DFT results

Task: estimate the DFT-LDA result for an antiparallel bilayer of PtSe2 on GaSe sliding from AbbA BaC to AbbA CbA stacking (site letters run upward, cations lowercase and anions uppercase, layers constrained to equal in-plane lattice constants) (remark: not checked against measurements).
Answer: in-plane lattice parameter a 3.693 Å, change in the electrostatic potential offset (upper vacuum plateau minus lower) -131.8 mV, switchable 2D polarization (half the absolute change in out-of-plane dipole moment per unit area) 0.584 pC/m, sliding barrier (out of AbbA CbA stacking) 26.32 meV per unit cell, sliding barrier per area (out of AbbA CbA stacking) 2.229 meV/Å² and sliding barrier (out of AbbA BaC stacking) 14.91 meV per unit cell

Task: estimate the DFT (r2SCAN) result for an O atom (bonded to 1 In, 1 Ga and 1 Zn; to 1 In, 2 Ga and 1 Zn without the defect; 3.65 Å from the defect) at an O vacancy (charge +2; the missing O was bonded to 1 In, 1 Ga and 2 Zn; nearest metals Zn at 1.8 Å, Zn at 1.8 Å, Ga at 2.7 Å, In at 3.0 Å and Zn at 3.0 Å) in a-InGaZnO$_{4}$ (cooling rate 3 K/ps) (remark: such values missed their lab check; a learned potential made the glass; includes a lasting rearrangement of the glass; the sign means little, as η is near 1).
Answer: ¹⁷O quadrupolar coupling constant C_Q 3.00 MHz and asymmetry parameter η of the electric field gradient tensor 0.91

Task: estimate the ωB97M-V//ωB97X-D3(BJ) result for the gas-phase ion-pair formation e⁻ + CoOBr → CoBr⁺ + O⁻ + e⁻ (remark: not checked against measurements; unsure, as CCSD(T) disagrees).
Answer: thermochemical onset at 0 K 10.97 eV

Task: estimate the HSE06 on r2SCAN geometries result for an In atom (neighbours O at 2.07, 2.08, 2.12, 2.24 and 2.34 Å; nearest metal Zn at 3.00 Å; 2.47 Å from the defect) at an O vacancy holding one H (charge 0; as H on metal; the missing O was bonded to 2 In, 1 Ga and 1 Zn; nearest metals Zn at 1.9 Å, In at 1.9 Å, Zn at 2.7 Å, In at 2.7 Å and In at 3.5 Å) in amorphous In-Ga-Zn oxide (In:Ga:Zn = 4:1:1) (remark: a learned potential made the glass; it may ionize in a larger cell; this form is never the stable one in HSE06).
Answer: s-orbital spin population in the atom's PAW sphere 0.002 electrons, p-projected spin density integrated over the atomic PAW sphere 0.002 electrons and l = 2 spin population in the atom's PAW augmentation sphere 0.001 electrons

Task: estimate the LDA on r2SCAN+rVV10 geometries result for the Cu(111)/wz-GaN(0001)/Cu(111) heterostructure under short-circuit conditions (idealized single-domain stack with sharp interfaces, film of 8 cation planes, its in-plane lattice imposed on cubic close-packed Cu) (remark: not checked against measurements).
Answer: out-of-plane E-field in the film (negative if depolarizing) 0.3 MV/cm

Task: estimate the rev-vdW-DF2 result for TaNBr$_{3}$* dissociation into TaBr$_{3}$* and N* on the N-terminated ε-TaN(10$\bar{1}$1) surface (remark: this method puts whole depositions too far uphill).
Answer: reaction energy at infinite separation of the adsorbed species 0.87 eV

Task: estimate the PBE0-D3(BJ)//ωB97X-D3(BJ) result for the gas-phase dissociative electron attachment e⁻ + AlHCl2 → AlHCl + Cl⁻ (remark: not checked against measurements).
Answer: thermochemical onset at 0 K 1.40 eV

Task: estimate the r2SCAN+rVV10 result for HfI4 adsorbed on a full inhibitor layer of butanal (bound by butanal → C4H7O* + ½ H2; 4.0 per nm²), less one molecule per cell, on clean W(110) (A = 1.48 nm² per cell) (remark: not checked against measurements).
Answer: adsorption energy for molecular (undissociated) adsorption, negative if favourable -1.94 eV

Task: estimate the r2SCAN+rVV10 result for MoO$_{2}$Cl$_{2}$ on Ir(111) with one fcc-hollow O per four surface Ir atoms in a (2×2) arrangement (adsorbed as the whole molecule, 0.98 per square nanometre) (remark: not checked against measurements; a bond of the surface opens).
Answer: adsorption energy, negative when adsorption is favourable -2.71 eV

Q: What does r2SCAN+rVV10 give for a freestanding GaN thin film with (0001) orientation and 2 cation layers derived from the wurtzite structure (P63mc) (2×2 slab, positive and negative faces covered with OH⁻ and H⁺, respectively, at 3 per 35 Å² each) (remark: the same calculation in HSE06 missed its lab check; sensitive to the arrangement of H; the k-mesh can miss a band edge)?
A: The ionisation energy from the bulk band edge (polarisation's positive face) is 6.81 eV and the bulk-referenced ionization potential of the negatively polarized surface is 4.48 eV.

Task: estimate the r2SCAN on HSE06 geometries result for the point defect C$_{\mathrm{O}}$ in monoclinic HfO$_{2}$ (S = 1/2 center of charge +1 and roughly C1 symmetry, on the O site coordinated by 3 Hf at 2.08 Å on average).
Answer: total net spin on carbon atoms 0.72 electrons, total net spin on hafnium atoms 0.06 electrons and total net spin on oxygen atoms 0.22 electrons

Task: estimate the hybrid DFT (HSE06) result for N on O's site in amorphous Ga2O3 (at an O site originally bonded to Ga at 1.86 Å, Ga at 1.86 Å, Ga at 1.91 Å) (remark: a learned potential made the glass; not checked against measurements, and a related check on crystals missed; a single hole may be bound too weakly; one site in one model; includes a lasting rearrangement of the glass).
Answer: effective correlation energy U -1.29 eV